* tetragonal Ba5Bi2OS (space group P4/mmm, tetragonal): AK13 one-third of the trace of the high-frequency dielectric tensor 6.926, isotropically averaged refractive index n(λ → ∞) 2.632